Computed values

Formula; Space group; System; Functional; Remark; Result
monoclinic hafnia; P21/c, no. 14; B_Hf defect, ground-state structure at each charge state q; DD-r2SCAN; "the supercell may bias an open shell's anisotropy; not checked against measurements"; "strain derivative of the formation energy in charge state 0 under tensile biaxial strain in the (001) plane 22 meV/%; dE_f/dε (uniaxial stress ∥ [100], tensile ε > 0, q = 0) -29 meV/%"
nickel monoaluminide; Pm-3m, no. 221; uniaxial strain ⊥ (111), zero transverse strain; DFT-PBEsol; -; "true tensile stress at 1.2% strain 3.87 GPa; true tensile stress at 3% strain 8.84 GPa; true tensile stress at 6% strain 15.5 GPa; true tensile stress at 9% strain 20.2 GPa; true tensile stress at 12% strain 23.6 GPa"
a-In-Zn-O (cation ratio In:Zn = 1:3); -; "O atom (bonded to 2 In and 2 Zn; 2.70 Å from the defect) (the higher in coupling of 2 such) at interstitial H (charge -1; as a hydroxyl; nearest metals Zn at 2.2 Å, Zn at 2.3 Å, In at 2.5 Å, In at 2.6 Å and In at 2.6 Å)"; LAK on r2SCAN geometries; "such values missed their lab check; a learned potential made the glass; it may ionize in a larger cell; metals trap two of the electrons, and in HSE06 such forms are almost never as stable as charge +1; includes a lasting rearrangement of the glass"; ¹⁷O quadrupole coupling constant (C_Q) 3.96 MHz
an adlayer of TiCp on Si-terminated C54-TiSi2(111); -; 1.82 nm² cell; optB88-vdW//rev-vdW-DF2; not checked against measurements; average formation energy per adsorbate at a coverage of 3.9 nm⁻², relative to bulk Ti and gas-phase CH4 and H2 3.64 eV
gas-phase negative ion formation via e⁻ + WSCl4 → WSCl3⁻ + Cl; -; -; CCSD(T)//ωB97X-D3(BJ); "not checked against measurements; some of this molecule's thresholds have a large triples correction"; thermodynamic energy threshold E_thr at 0 K 0.41 eV
dissociative electron ionisation of an isolated GaHI2 molecule giving neutral GaHI, I⁺ and 2 outgoing electrons; -; -; B2GP-PLYP-D3(BJ)//ωB97X-D3(BJ); not checked against measurements; thermodynamic energy threshold E_thr at 0 K 13.33 eV
amorphous Al2O3 with 7.2 F per nm²; -; F atom (bonded to Xe, and to Al of the surface) of intact adsorbed XeF2, coverage 0.90 per nm²; HSE06 ΔSCF on r2SCAN+rVV10 geometries; "its lab check passed, but had no case like this; one small patch, and a learned potential made the glass; the surface is metastable, as it has a lower form; at best metastable, as a reacted form is lower; less sure, as electrons probably drifted into a level that the hole pulls down"; F 1s BE (vs. E_vac of the adsorbate-free surface, one-point calibration to experiment) 692.67 eV
methylated amorphous SiO2 with 2.8 × 10¹⁴ Si-CH3/cm² and 1.4 × 10¹⁴ OH/cm² (SiOCH model); -; "tricarbonyl(1,3-cyclohexadiene)ruthenium adsorbed on a full inhibitor layer of (dimethylamino)trimethylsilane (bound by SiMe3(NMe2) + H* → SiC3H9* + C2H7N; 0.7 per nm²), slab cell with a surface area of 1.45 nm²"; optB88-vdW//r2SCAN+rVV10; "not checked against measurements; one patch of a glass that a learned potential made; the slab may have a lower form"; molecular ΔE_ads (negative for binding) -0.84 eV
thermal ALD of Rh on Rh(111) from Rh(acac)(cod), then Si2H6; -; doses: 10 Pa for 2 s then 100 Pa for 10 s, with 5 s purges, acac: acetylacetonate, cod: 1,5-cyclooctadiene; a mean-field microkinetic model on optB88-vdW//rev-vdW-DF2 (worse than guessing on published processes); "this model missed its lab check; the model has no sink for the precursor's carbon, so any that stays limits growth; no growth of Rh, with solid Si favoured; that may be false, as this functional puts deposition too far uphill; not yet steady"; net growth per cycle (GPC) of Rh at 100 °C 0.00 atoms/nm²
gas-phase ligand exchange between ZrCl4 and BH3 to form ZrHCl3 and BH2Cl; -; -; collision-limit rate theory on PBE0-D3(BJ)//ωB97X-D3(BJ); "not checked against measurements; no saddle was found, and the real rate may be far lower"; "upper bound on log10(k_∞/cm³ molecule⁻¹ s⁻¹) at 100 °C -21.7; upper bound on log10(k_∞/cm³ molecule⁻¹ s⁻¹) at 200 °C -18.7; upper bound on log10(k_∞/cm³ molecule⁻¹ s⁻¹) at 300 °C -16.8; upper bound on log10(k_∞/cm³ molecule⁻¹ s⁻¹) at 400 °C -15.4"
one Ga atom on suspended single-layer 1H-MoS2 with a pair of neighbouring V_S in the upper face; -; -; RPBE on r2SCAN+rVV10 geometries; not checked against measurements; "through-sheet diffusion barrier from above, starting at the landing site 3.88 eV; crossing barrier from the lower face to the upper face, with the landed adatom as initial state 3.70 eV"
molybdenum; Im-3m, no. 229; free-standing 3 nm thick (111) film, d = 33 ML, current parallel to [10-1], T = 300 K; DFT-r2SCAN; not checked against measurements; "conductance per unit width in the ballistic limit 19.1 G₀/nm; G_ballistic/A 0.493 ×10¹⁵ S/m²; per-area ballistic conductance ratio (G/A)/(G/A)_bulk 0.428; conductivity normalised by its bulk value at the same constant τ 0.198"